DFT results

Task: estimate the RPBE result for Al diffusion along the Σ3 (112)[1-10] symmetric tilt grain boundary in fcc Ir (remark: the same calculation in r2SCAN missed its lab check).
Answer: migration energy of the Al–vacancy pair on Ir sites along [1-10] 1.35 eV, migration energy of the Al–vacancy pair on Ir sites along [11-1] 1.60 eV and Al interstitial/interstitialcy migration energy, [1-10] direction 1.42 eV